Relaxed structures from a DFT study of interstitial H in amorphous In-Sn oxide (In:Sn = 5:1)

They can include metastable forms and reference structures, such as a clean host or a free molecule. Learned potentials proposed many of the starting structures, and made any amorphous part.

A periodic cell (HIn50O95Sn10, charge +1), relaxed in r2SCAN:
156
Lattice="12.5885 0 0 0 12.5885 0 0 0 12.5885" pbc="T T T"
O 8.758 5.488 0.056
Sn 10.725 5.848 0.144
O 3.348 7.857 0.086
In 4.378 5.905 0.208
In 1.367 7.041 0.219
In 6.973 4.293 0.37
O 2.483 2.614 0.59
In 0.403 3.438 0.607
O 10.819 3.743 0.558
O 6.359 6.329 0.724
O 0.92 9.311 0.791
O 6.947 0.177 0.937
In 11.309 9.147 0.927
O 3.722 11.677 0.931
In 4.166 9.525 1.031
O 10.155 11.01 1.019
O 12.139 7.017 1.293
In 8.014 10.739 1.388
In 1.98 0.55 1.496
O 2.636 5.809 1.555
In 11.202 0.123 1.736
O 9.549 1.543 1.674
O 5.032 4.221 1.661
O 0.065 1.623 1.78
O 8.22 8.505 1.824
O 5.909 10.107 2.044
In 5.269 12.156 2.295
In 9.753 3.617 2.425
In 3.093 3.7 2.364
O 7.653 3.683 2.435
O 10.307 5.681 2.362
O 0.647 4.283 2.548
In 7.678 1.352 2.723
O 1.15 11.745 2.779
O 3.234 9.045 2.878
In 1.138 9.638 2.888
O 5.078 6.868 3.033
O 11.517 9.088 3.036
In 6.486 8.322 3.093
O 7.624 11.759 3.18
O 2.378 1.808 3.301
In 6.211 5.121 3.255
In 12.311 6.037 3.3
In 9.505 7.346 3.325
O 5.655 1.325 3.362
In 3.077 6.801 3.463
O 11.009 12.013 3.654
In 0.403 2.615 3.831
O 1.095 7.48 3.879
O 10.842 2.871 4.011
O 3.388 4.711 4.146
O 7.612 6.685 4.097
O 3.942 11.878 4.241
O 9.001 8.919 4.566
O 8.38 1.463 4.727
In 10.748 10.192 4.678
In 1.854 12.432 4.713
In 3.888 9.818 4.846
O 10.803 6.31 4.931
O 5.971 9.347 4.876
O 1.706 10.238 4.945
In 10.372 0.78 5.043
In 7.562 10.773 4.987
O 0.173 1.039 5.21
In 5.154 0.715 5.305
O 0.202 4.246 5.368
O 5.838 4.866 5.365
O 3.289 7.75 5.471
O 9.356 11.519 5.647
O 8.514 4.227 5.703
In 10.611 4.176 5.73
H 6.745 4.691 5.724
In 4.157 3.667 5.77
In 1.22 8.445 5.881
O 3.497 1.778 6.128
In 7.927 7.578 6.058
O 11.718 9.071 6.186
O 6.208 11.829 6.364
Sn 8.099 2.434 6.465
O 6.105 2.136 6.702
O 10.409 2.145 6.745
In 4.294 6.671 6.898
In 11.081 7.138 6.924
O 7.961 9.543 6.882
O 3.013 4.898 7.043
O 0.635 6.705 6.952
O 3.942 10.091 7.021
Sn 0.98 4.646 7.152
O 6.156 7.535 7.196
O 11.275 11.862 7.184
O 1.796 12.467 7.209
In 12.473 1.009 7.318
In 5.955 9.794 7.44
O 9.119 6.723 7.641
O 8.355 0.711 7.747
In 9.057 11.233 7.719
O 1.098 2.728 7.811
O 11.204 4.905 7.763
O 1.391 9.43 7.926
In 2.921 1.644 8.222
In 6.24 0.308 8.288
O 8.325 3.378 8.344
In 12.01 10.293 8.259
Sn 2.682 11.005 8.311
O 5.282 5.278 8.401
O 3.171 7.164 8.721
O 4.128 12.495 8.69
O 11.626 8.19 8.791
O 7.171 11.058 8.894
In 9.702 1.718 9.016
Sn 9.417 5.066 8.989
In 1.046 7.471 8.964
O 1.228 5.244 9.147
O 11.703 1.115 9.274
In 6.471 6.992 9.318
O 3.841 3.25 9.378
O 5.52 8.975 9.355
O 10.056 10.405 9.368
In 6.364 3.746 9.496
Sn 3.511 5.287 9.528
O 0.693 11.464 9.673
O 6.374 1.714 9.781
O 7.662 5.394 9.912
O 10.255 3.432 10.186
In 12.209 4.354 10.188
O 10.603 6.078 10.347
In 10.179 8.336 10.308
O 3.062 10.413 10.336
O 2.45 1.252 10.379
O 7.937 8.203 10.482
In 3.852 8.416 10.634
O 4.812 6.536 10.694
Sn 6.726 10.069 10.652
O 8.872 0.615 10.803
Sn 0.422 0.738 10.777
O 1.467 8.103 10.877
O 5.806 11.835 11.036
O 0.322 2.699 11.254
In 10.045 11.436 11.337
In 3.729 12.244 11.301
Sn 3.624 2.879 11.442
O 2.874 4.812 11.426
In 1.025 10.181 11.412
O 5.439 3.984 11.458
O 11.507 9.827 11.454
Sn 6.758 0.949 11.634
O 8.231 10.468 11.905
O 11.317 0.471 12.04
O 0.059 5.343 12.038
O 5.505 9.165 11.983
O 4.732 1.364 12.102
In 9.854 2.16 12.088
O 7.801 2.6 12.156
O 1.45 12.21 12.188
O 10.054 7.806 12.405
In 7.894 7.448 12.522

A periodic cell (HIn50O95Sn10, charge +1), relaxed in HSE06:
156
Lattice="12.5885 0 0 0 12.5885 0 0 0 12.5885" pbc="T T T"
O 8.767 5.474 0.025
O 3.335 7.895 0.085
Sn 10.717 5.84 0.219
In 4.366 5.95 0.216
In 1.347 7.084 0.231
In 6.957 4.292 0.354
O 2.466 2.627 0.562
In 0.362 3.412 0.612
O 10.794 3.726 0.581
O 6.361 6.322 0.668
O 0.917 9.319 0.784
O 6.932 0.169 0.945
In 11.304 9.149 0.944
O 3.735 11.697 0.933
In 4.154 9.556 1.03
O 10.141 11.01 1.024
O 12.134 7.021 1.335
In 8.004 10.717 1.38
In 1.976 0.587 1.49
O 2.613 5.864 1.534
O 4.994 4.245 1.637
In 11.169 0.128 1.744
O 9.533 1.534 1.684
O 0.053 1.606 1.784
O 8.199 8.464 1.83
O 5.903 10.109 2.04
In 3.036 3.762 2.301
In 5.268 12.154 2.297
In 9.73 3.591 2.444
O 7.64 3.7 2.42
O 10.284 5.661 2.36
O 0.625 4.284 2.528
In 7.703 1.293 2.745
O 1.239 11.765 2.784
O 3.243 9.069 2.881
In 1.159 9.676 2.884
O 5.072 6.857 2.989
O 11.619 9.193 3.014
In 6.464 8.315 3.083
In 6.18 5.097 3.236
O 7.682 11.709 3.176
O 2.382 1.883 3.272
In 12.33 6.041 3.309
O 5.705 1.269 3.392
In 9.431 7.245 3.366
In 3.075 6.85 3.451
O 11.051 12.014 3.664
In 0.406 2.62 3.832
O 1.103 7.485 3.891
O 10.861 2.871 3.996
O 3.29 4.776 4.078
O 7.551 6.666 4.134
O 3.959 11.899 4.29
O 9.041 8.856 4.568
O 8.429 1.418 4.732
In 10.758 10.162 4.652
In 1.88 12.427 4.7
O 5.984 9.343 4.848
O 10.823 6.293 4.901
In 3.907 9.833 4.856
O 1.738 10.248 4.953
In 7.577 10.755 4.991
In 10.404 0.729 5.072
O 0.24 1.041 5.217
In 5.205 0.724 5.344
O 5.772 4.677 5.277
O 0.214 4.245 5.374
O 3.298 7.77 5.476
In 3.947 3.71 5.67
O 8.542 4.163 5.691
In 10.627 4.157 5.713
H 6.65 4.502 5.674
O 9.385 11.459 5.652
In 1.224 8.461 5.877
In 7.897 7.566 6.074
O 3.567 1.801 6.152
O 11.738 9.066 6.161
O 6.244 11.795 6.359
Sn 8.169 2.383 6.476
O 10.438 2.121 6.716
O 6.216 2.017 6.771
In 4.24 6.707 6.947
In 11.091 7.159 6.892
O 7.959 9.522 6.877
O 2.958 4.948 7.016
O 0.627 6.731 6.966
O 3.975 10.073 7.025
Sn 0.926 4.662 7.181
O 6.131 7.519 7.208
O 11.306 11.875 7.19
In 12.5 1.022 7.322
O 1.813 12.479 7.281
In 5.977 9.8 7.458
O 9.151 6.691 7.566
O 11.231 4.886 7.721
In 9.072 11.206 7.722
O 8.436 0.672 7.783
O 1.133 2.736 7.771
O 1.404 9.468 7.937
In 2.935 1.647 8.232
In 6.29 0.319 8.291
O 8.379 3.358 8.335
In 12.028 10.326 8.283
Sn 2.74 11.009 8.292
O 5.239 5.285 8.426
O 4.168 12.507 8.649
O 3.141 7.164 8.756
O 11.625 8.229 8.777
Sn 9.43 5.063 8.946
O 7.173 11.045 8.898
In 1.026 7.494 8.971
In 9.731 1.712 9.05
O 1.194 5.258 9.166
O 11.735 1.163 9.269
In 6.444 6.994 9.342
O 3.797 3.266 9.391
O 5.525 8.975 9.363
O 10.056 10.41 9.379
In 6.368 3.747 9.471
Sn 3.501 5.299 9.561
O 6.409 1.726 9.788
O 7.658 5.397 9.82
O 0.599 11.469 9.754
O 10.257 3.445 10.197
In 12.186 4.379 10.226
O 10.59 6.098 10.262
In 10.194 8.327 10.314
O 3.048 10.448 10.305
O 2.45 1.236 10.376
O 7.928 8.201 10.509
In 3.838 8.449 10.641
O 4.789 6.566 10.705
Sn 6.715 10.083 10.658
O 8.88 0.623 10.828
Sn 0.417 0.745 10.788
O 1.446 8.126 10.882
O 5.809 11.86 11.024
O 0.316 2.709 11.26
In 10.038 11.434 11.348
In 3.728 12.254 11.305
Sn 3.628 2.891 11.435
O 5.449 3.978 11.422
O 2.89 4.821 11.442
In 0.992 10.198 11.424
O 11.474 9.813 11.482
Sn 6.746 0.96 11.645
O 8.214 10.476 11.907
O 11.306 0.477 12.042
O 5.444 9.237 11.961
O 4.726 1.377 12.085
In 9.835 2.162 12.097
O 0.005 5.358 12.066
O 7.789 2.587 12.193
O 1.453 12.229 12.202
O 10.077 7.779 12.416
In 7.924 7.423 12.52

A periodic cell (HIn50O95Sn10, charge +1), relaxed in r2SCAN:
156
Lattice="12.5885 0 0 0 12.5885 0 0 0 12.5885" pbc="T T T"
O 8.679 5.614 0.036
In 7.762 7.577 0.045
O 3.391 8.01 0.077
Sn 10.664 5.869 0.166
In 1.362 7.024 0.227
In 7.02 4.344 0.325
In 4.402 6.083 0.314
O 2.336 2.571 0.496
In 0.298 3.37 0.527
O 10.71 3.77 0.592
O 0.914 9.263 0.843
O 3.678 11.67 0.928
O 6.889 0.164 1.047
O 6.357 6.268 1.045
In 11.312 9.183 0.974
In 4.286 9.591 1.048
O 4.664 4.006 1.107
O 10.173 11.037 1.107
O 12.121 7.008 1.291
In 1.909 0.509 1.455
In 8.008 10.815 1.48
O 2.63 5.97 1.618
O 0.015 1.598 1.778
O 9.527 1.578 1.779
In 11.139 0.13 1.882
O 8.189 8.607 1.93
O 5.91 10.235 2.216
In 2.941 3.729 2.297
In 5.125 12.254 2.322
O 7.619 3.74 2.43
O 10.269 5.746 2.447
In 9.754 3.644 2.549
O 0.639 4.237 2.494
In 7.631 1.37 2.739
O 1.118 11.696 2.792
O 3.333 9 2.914
In 1.201 9.59 2.911
O 11.398 9.091 3.112
O 2.421 1.796 3.185
In 12.329 6.011 3.224
In 6.449 8.352 3.158
In 9.637 7.684 3.304
O 7.852 11.842 3.307
In 6.558 5.242 3.432
O 5.165 6.766 3.357
O 5.632 1.329 3.45
In 3.103 6.81 3.542
In 0.424 2.533 3.782
O 10.982 12.13 3.846
O 1.069 7.459 3.9
O 10.883 2.754 4.053
O 3.328 4.707 4.07
O 7.771 6.834 4.166
O 3.944 11.853 4.296
O 9.059 9.068 4.741
In 1.883 12.359 4.733
O 8.198 1.774 4.796
In 3.916 9.794 4.925
H 9.964 5.796 4.957
O 10.742 6.421 4.956
O 5.996 9.324 4.965
O 1.727 10.17 4.95
In 10.863 10.35 4.959
In 7.577 10.767 5.05
In 10.04 0.817 5.15
O 0.411 1.087 5.227
O 6.091 4.313 5.265
In 5.144 0.694 5.399
O 0.249 4.263 5.37
O 8.976 4.48 5.407
O 3.279 7.725 5.541
In 4.136 3.647 5.619
In 10.852 3.808 5.947
In 1.219 8.395 5.931
O 9.284 11.573 5.857
Sn 7.595 3.187 6.093
In 7.931 7.661 6.13
O 3.498 1.791 6.157
O 11.737 8.893 6.223
O 6.193 11.8 6.419
O 10.666 1.94 6.846
O 11.634 11.564 6.815
O 6.064 2.111 6.883
O 3.082 4.866 6.972
O 0.644 6.62 6.995
In 4.265 6.679 7.01
In 11.096 7.053 7.034
O 7.894 9.536 7.031
O 3.923 10.047 7.105
Sn 1.099 4.591 7.166
O 1.906 12.425 7.215
In 12.554 0.843 7.269
O 6.139 7.521 7.29
In 5.906 9.816 7.59
O 9.118 6.711 7.662
O 1.09 2.693 7.825
O 8.413 0.565 7.899
O 11.21 4.854 7.864
In 8.947 11.158 7.896
O 8.27 3.52 8.021
O 1.431 9.318 7.956
In 6.328 0.356 8.292
In 2.952 1.651 8.28
In 12.022 10.198 8.274
Sn 2.647 10.986 8.396
O 5.235 5.25 8.452
O 3.166 7.098 8.816
O 4.204 12.462 8.783
In 9.712 1.729 8.865
O 11.619 8.12 8.879
Sn 9.378 5.069 8.985
In 1.036 7.402 9.004
O 7.08 11.032 9.04
O 11.618 0.824 9.201
O 1.279 5.189 9.184
In 6.364 3.671 9.372
In 6.484 6.974 9.4
O 10.113 10.391 9.406
O 5.484 8.96 9.525
O 3.778 3.205 9.642
O 0.694 11.293 9.644
Sn 3.536 5.228 9.669
O 6.449 1.685 9.852
O 7.644 5.329 9.885
O 10.122 3.376 10.098
In 12.147 4.365 10.148
O 2.25 0.984 10.161
O 10.572 6.031 10.395
In 10.168 8.328 10.394
O 3.075 10.382 10.414
O 7.976 8.191 10.483
In 3.755 8.362 10.595
Sn 0.343 0.674 10.729
O 4.86 6.567 10.785
Sn 6.749 10.025 10.788
O 8.8 0.562 10.945
O 1.458 8.057 10.916
O 0.118 2.651 11.168
In 3.711 12.347 11.169
O 5.651 4.077 11.319
O 5.764 11.723 11.284
In 10.056 11.446 11.398
O 11.509 9.822 11.513
In 1.037 10.16 11.463
O 2.922 4.971 11.587
Sn 6.788 0.884 11.694
Sn 3.921 3.144 11.869
O 0.01 5.309 12.045
O 8.289 10.451 11.993
O 11.286 0.479 12.069
O 4.743 1.363 12.11
In 9.814 2.125 12.108
O 1.366 12.178 12.186
O 5.948 8.92 12.306
O 7.772 2.534 12.351
O 10.007 7.842 12.495

A periodic cell (HIn50O95Sn10, charge +1), relaxed in HSE06:
156
Lattice="12.5885 0 0 0 12.5885 0 0 0 12.5885" pbc="T T T"
O 8.685 5.618 0.023
In 7.774 7.585 0.046
O 3.391 8.041 0.064
Sn 10.653 5.861 0.239
In 1.358 7.044 0.227
In 7.009 4.366 0.332
In 4.392 6.101 0.3
O 2.311 2.589 0.466
In 0.263 3.341 0.521
O 10.681 3.74 0.596
O 0.899 9.269 0.846
O 6.345 6.284 0.978
In 11.307 9.185 0.984
In 4.305 9.604 1.039
O 3.677 11.669 0.955
O 6.853 0.162 1.081
O 4.629 4.02 1.082
O 10.172 11.049 1.113
O 12.139 7.009 1.306
In 1.898 0.504 1.438
In 7.996 10.809 1.492
O 2.63 6.008 1.609
O 9.495 1.57 1.794
O 12.586 1.566 1.768
In 11.096 0.142 1.899
O 8.185 8.592 1.946
O 5.913 10.236 2.228
In 2.916 3.749 2.261
O 7.614 3.773 2.441
O 10.273 5.74 2.436
In 5.102 12.241 2.351
O 0.626 4.231 2.476
In 9.736 3.631 2.554
In 7.627 1.327 2.764
O 1.169 11.673 2.789
O 3.369 8.993 2.914
In 1.256 9.578 2.893
O 2.416 1.824 3.129
O 11.352 9.072 3.104
In 12.348 6.018 3.209
In 6.45 8.356 3.166
O 5.199 6.75 3.336
In 9.634 7.697 3.328
O 7.897 11.81 3.324
O 5.652 1.274 3.496
In 6.596 5.244 3.495
In 3.134 6.814 3.536
In 0.435 2.522 3.763
O 1.092 7.459 3.887
O 10.994 12.118 3.857
O 10.903 2.749 4.023
O 3.333 4.714 4.029
O 7.775 6.85 4.199
O 3.944 11.847 4.342
In 1.879 12.305 4.719
O 8.226 1.765 4.792
O 9.061 9.069 4.778
H 9.981 5.794 4.929
O 10.758 6.41 4.928
In 3.932 9.785 4.944
O 1.75 10.139 4.936
O 6.008 9.332 4.959
In 10.863 10.341 4.971
In 10.039 0.791 5.146
In 7.59 10.768 5.08
O 0.475 1.084 5.205
O 6.081 4.273 5.275
In 5.149 0.685 5.444
O 0.259 4.254 5.375
O 8.976 4.446 5.353
O 3.296 7.72 5.544
In 4.098 3.676 5.592
In 10.858 3.808 5.899
In 1.225 8.384 5.924
O 9.299 11.565 5.904
Sn 7.605 3.173 6.08
O 3.559 1.83 6.199
In 7.911 7.684 6.152
O 11.751 8.875 6.196
O 6.213 11.799 6.45
O 10.701 1.934 6.79
O 11.704 11.544 6.781
O 6.138 2.063 6.89
O 3.059 4.895 6.939
O 0.643 6.625 6.997
In 4.247 6.687 7.042
In 11.106 7.053 7.012
O 7.864 9.546 7.055
O 3.928 10.051 7.122
In 0.008 0.835 7.231
Sn 1.085 4.594 7.172
O 1.935 12.423 7.216
O 6.123 7.517 7.319
O 9.132 6.71 7.607
In 5.896 9.837 7.63
O 1.117 2.692 7.786
O 11.192 4.847 7.798
O 1.433 9.319 7.949
In 8.927 11.141 7.936
O 8.461 0.546 8.002
O 8.304 3.525 7.982
In 6.365 0.374 8.321
In 2.953 1.659 8.287
In 12.024 10.206 8.271
Sn 2.64 10.986 8.397
O 5.207 5.228 8.468
In 9.799 1.784 8.775
O 3.144 7.085 8.833
O 4.213 12.47 8.79
Sn 9.387 5.081 8.933
O 11.614 8.139 8.863
In 1.019 7.408 9.004
O 7.069 11.033 9.071
O 11.663 0.852 9.15
O 1.233 5.195 9.181
In 6.382 3.683 9.392
In 6.474 6.985 9.422
O 10.12 10.393 9.417
O 5.483 8.971 9.553
O 0.675 11.28 9.646
O 3.715 3.216 9.679
Sn 3.538 5.234 9.689
O 7.649 5.339 9.816
O 6.446 1.704 9.875
O 2.229 0.948 10.131
O 10.12 3.379 10.068
In 12.12 4.391 10.178
O 10.566 6.036 10.316
In 10.18 8.311 10.399
O 3.064 10.392 10.396
O 7.978 8.189 10.495
In 3.736 8.373 10.589
Sn 0.33 0.684 10.716
O 4.848 6.586 10.773
Sn 6.745 10.032 10.816
O 1.441 8.066 10.917
O 8.729 0.512 11.079
In 3.729 12.361 11.11
O 0.118 2.661 11.153
O 5.638 4.094 11.315
O 5.761 11.728 11.304
In 10.034 11.434 11.425
O 11.493 9.82 11.531
In 1.014 10.174 11.463
O 2.917 5.004 11.588
Sn 6.763 0.894 11.73
Sn 3.908 3.162 11.867
O 11.259 0.494 12.009
O 8.285 10.407 12.026
O 4.716 1.373 12.082
In 9.765 2.113 12.101
O 12.538 5.308 12.07
O 1.336 12.186 12.179
O 5.952 8.935 12.322
O 7.737 2.551 12.375
O 10.031 7.821 12.498

A periodic cell (HIn50O95Sn10, charge +1), relaxed in r2SCAN:
156
Lattice="12.5885 0 0 0 12.5885 0 0 0 12.5885" pbc="T T T"
Sn 10.606 5.869 0.086
In 7.76 7.596 0.078
O 3.4 8.034 0.058
O 8.666 5.615 0.194
In 1.442 7.006 0.178
In 6.956 4.312 0.322
In 4.389 6.088 0.331
O 2.29 2.566 0.5
In 0.272 3.399 0.583
O 10.694 3.794 0.582
O 0.741 8.944 0.852
O 3.666 11.656 0.899
O 6.349 6.248 0.953
In 11.164 9.214 1.048
In 4.314 9.586 1.049
O 6.84 0.172 1.051
O 4.592 4.004 1.078
O 10.111 11.071 1.128
In 1.881 0.51 1.427
In 7.961 10.801 1.489
O 2.6 5.993 1.625
O 9.461 1.514 1.699
O 12.564 1.602 1.783
In 11.105 0.134 1.886
O 11.197 6.621 1.977
O 8.23 8.556 1.971
O 5.912 10.236 2.239
O 7.399 3.522 2.327
In 2.93 3.707 2.318
In 5.069 12.25 2.332
In 9.64 3.498 2.42
O 0.673 4.212 2.527
O 1.119 11.66 2.729
In 7.556 1.339 2.763
O 3.319 9.019 2.896
In 1.156 9.55 2.904
O 11.568 9.283 3.123
O 2.393 1.754 3.181
O 9.077 5.336 3.202
O 5.182 6.711 3.193
In 6.451 8.346 3.201
O 7.853 11.833 3.31
In 6.674 5.222 3.419
In 9.69 7.446 3.404
O 5.576 1.288 3.498
In 3.156 6.833 3.533
In 12.48 5.861 3.593
In 0.374 2.499 3.784
O 1.141 7.47 3.921
O 11.008 12.224 3.872
O 10.845 2.861 4.015
O 3.233 4.724 4.082
H 9.016 5.12 4.193
O 7.577 6.936 4.345
O 3.916 11.852 4.293
O 9.185 8.978 4.738
In 1.862 12.357 4.655
O 8.209 1.847 4.778
In 3.898 9.813 4.931
O 1.73 10.192 4.949
In 10.865 10.373 4.904
O 10.922 6.298 4.962
O 5.959 9.367 4.975
In 7.567 10.747 5.045
In 10.026 0.872 5.185
O 0.425 1.077 5.235
O 6.038 4.261 5.213
O 0.29 4.275 5.343
In 5.09 0.674 5.441
O 3.334 7.733 5.547
In 4.082 3.651 5.597
O 8.795 4.594 5.638
In 10.771 4.044 5.827
O 9.267 11.587 5.792
In 1.258 8.42 5.936
Sn 7.519 3.168 6.138
O 3.465 1.802 6.18
In 7.973 7.649 6.22
O 11.782 8.98 6.247
O 6.193 11.806 6.435
O 10.692 2.099 6.778
O 6.033 2.079 6.92
In 11.115 7.092 6.947
O 11.498 11.656 6.908
O 3.079 4.872 6.996
O 0.675 6.638 6.98
In 4.296 6.667 7.022
O 7.909 9.572 6.991
O 3.925 10.075 7.119
Sn 1.086 4.606 7.179
In 12.545 0.898 7.265
O 1.871 12.45 7.278
O 6.152 7.539 7.352
In 5.917 9.825 7.589
O 1.086 2.72 7.842
O 9.176 6.788 7.76
In 9.009 11.188 7.85
O 8.443 0.588 7.869
O 11.214 4.885 7.853
O 1.44 9.339 7.964
O 8.245 3.497 8.087
In 6.354 0.342 8.309
In 2.933 1.654 8.31
In 12.03 10.216 8.252
Sn 2.649 11.003 8.412
O 5.263 5.228 8.474
In 9.753 1.809 8.749
O 3.175 7.098 8.81
O 4.192 12.472 8.811
O 11.621 8.118 8.872
Sn 9.397 5.08 8.97
In 1.037 7.415 8.984
O 7.129 11.03 9.032
O 11.636 0.923 9.201
O 1.249 5.22 9.203
In 6.417 3.672 9.424
In 6.492 6.975 9.438
O 10.112 10.395 9.404
O 5.491 8.991 9.538
O 3.683 3.221 9.677
Sn 3.562 5.246 9.685
O 0.648 11.3 9.674
O 6.388 1.674 9.858
O 7.69 5.347 9.934
O 10.142 3.377 10.089
O 2.237 0.996 10.224
In 12.158 4.382 10.157
O 10.614 5.97 10.449
In 10.165 8.382 10.358
O 3.05 10.397 10.427
O 7.984 8.183 10.505
In 3.755 8.387 10.575
Sn 0.325 0.678 10.743
O 4.855 6.589 10.787
Sn 6.765 10.035 10.786
O 1.47 8.079 10.887
O 8.748 0.516 10.964
O 0.11 2.709 11.219
In 3.728 12.339 11.17
O 5.584 4.094 11.305
O 5.774 11.724 11.276
In 10.025 11.46 11.397
In 0.979 10.129 11.474
O 2.876 5.027 11.593
O 11.471 9.875 11.573
Sn 6.773 0.893 11.7
Sn 3.855 3.143 11.856
O 11.264 0.506 12.045
In 9.807 2.124 12.014
O 8.296 10.405 12.018
O 4.72 1.376 12.117
O 7.782 2.593 12.191
O 0.008 5.487 12.241
O 1.284 12.126 12.218
O 5.961 8.941 12.318
O 10.074 7.843 12.43

A periodic cell (HIn50O95Sn10, charge +1), relaxed in HSE06:
156
Lattice="12.5885 0 0 0 12.5885 0 0 0 12.5885" pbc="T T T"
O 3.402 8.06 0.037
Sn 10.597 5.872 0.105
In 7.759 7.605 0.09
O 8.662 5.631 0.208
In 1.446 7.016 0.161
In 6.932 4.328 0.333
In 4.375 6.103 0.319
O 2.271 2.58 0.471
In 0.245 3.378 0.581
O 10.673 3.79 0.575
O 0.727 8.93 0.843
O 6.327 6.259 0.899
O 3.667 11.659 0.909
In 4.316 9.596 1.048
O 6.809 0.185 1.082
O 4.566 4.008 1.051
In 11.163 9.234 1.057
O 10.107 11.089 1.138
In 1.863 0.496 1.393
In 7.946 10.806 1.503
O 2.605 6.026 1.611
O 9.431 1.53 1.712
O 12.544 1.576 1.77
In 11.052 0.157 1.911
O 11.159 6.589 2.01
O 8.218 8.546 1.987
O 5.908 10.239 2.244
O 7.373 3.532 2.337
In 2.916 3.702 2.288
In 9.619 3.51 2.413
In 5.05 12.242 2.35
O 0.677 4.203 2.513
O 1.158 11.628 2.701
In 7.543 1.335 2.781
O 3.33 9.007 2.892
In 1.168 9.524 2.889
O 2.387 1.752 3.117
O 11.592 9.308 3.114
O 9.036 5.327 3.225
O 5.209 6.704 3.188
In 6.453 8.348 3.214
O 7.883 11.82 3.325
In 9.672 7.422 3.43
O 5.588 1.24 3.537
In 6.68 5.217 3.466
In 3.176 6.827 3.524
In 12.483 5.851 3.587
In 0.376 2.489 3.76
O 1.157 7.443 3.917
O 11.003 12.226 3.888
O 10.867 2.899 3.975
O 3.268 4.714 4.035
H 9.001 5.099 4.213
O 3.915 11.844 4.325
O 7.566 6.944 4.381
In 1.86 12.314 4.592
O 8.23 1.845 4.779
O 9.203 8.97 4.751
In 3.901 9.801 4.938
O 1.741 10.165 4.932
In 10.883 10.363 4.916
O 10.93 6.285 4.953
O 5.963 9.388 4.961
In 7.578 10.751 5.063
In 10.003 0.835 5.197
O 0.503 1.079 5.203
O 6.04 4.232 5.228
O 0.299 4.282 5.349
In 5.091 0.659 5.477
O 3.345 7.728 5.548
In 4.068 3.671 5.579
O 8.806 4.56 5.627
In 10.785 4.042 5.796
O 9.282 11.56 5.846
In 1.259 8.405 5.926
Sn 7.529 3.157 6.137
O 3.529 1.835 6.219
In 7.957 7.66 6.243
O 11.79 8.952 6.242
O 6.212 11.805 6.463
O 10.723 2.083 6.723
O 11.604 11.627 6.832
O 6.098 2.036 6.923
In 11.119 7.08 6.937
O 3.075 4.902 6.954
O 0.671 6.639 6.985
In 4.282 6.678 7.047
O 7.877 9.572 7.002
O 3.928 10.079 7.128
In 0.004 0.884 7.216
Sn 1.096 4.612 7.18
O 1.907 12.463 7.306
O 6.135 7.537 7.381
In 5.903 9.842 7.618
O 9.184 6.786 7.733
O 1.115 2.722 7.794
O 11.181 4.879 7.823
In 8.967 11.162 7.892
O 8.491 0.569 7.956
O 1.445 9.335 7.955
O 8.264 3.503 8.073
In 12.033 10.215 8.233
In 6.385 0.36 8.333
In 2.932 1.657 8.319
Sn 2.645 11 8.41
O 5.26 5.204 8.485
In 9.831 1.849 8.675
O 3.162 7.075 8.829
O 4.206 12.478 8.82
O 11.613 8.125 8.879
Sn 9.411 5.087 8.95
In 1.025 7.415 8.983
O 11.684 0.943 9.142
O 7.114 11.027 9.058
O 1.202 5.225 9.19
In 6.457 3.679 9.442
O 10.121 10.406 9.405
In 6.5 6.99 9.454
O 5.495 9.003 9.562
O 3.617 3.235 9.707
Sn 3.606 5.252 9.712
O 0.627 11.285 9.668
O 6.392 1.688 9.877
O 7.703 5.362 9.895
O 10.142 3.366 10.069
O 2.222 0.966 10.21
In 12.153 4.398 10.186
In 10.176 8.401 10.377
O 3.045 10.408 10.403
O 10.61 5.948 10.451
O 7.992 8.191 10.522
In 3.744 8.398 10.565
Sn 0.312 0.681 10.72
O 4.863 6.614 10.775
Sn 6.761 10.041 10.815
O 1.463 8.096 10.877
O 8.689 0.483 11.078
In 3.754 12.35 11.111
O 0.11 2.716 11.212
O 5.566 4.108 11.288
O 5.778 11.732 11.295
In 10.004 11.464 11.426
In 0.955 10.138 11.46
O 2.884 5.066 11.589
O 11.45 9.89 11.589
Sn 6.751 0.907 11.732
Sn 3.841 3.153 11.848
O 11.233 0.535 11.979
In 9.768 2.129 11.991
O 8.292 10.382 12.046
O 4.7 1.385 12.089
O 7.754 2.618 12.198
O 1.232 12.124 12.207
O 12.579 5.5 12.264
O 5.967 8.956 12.337
O 10.101 7.842 12.441
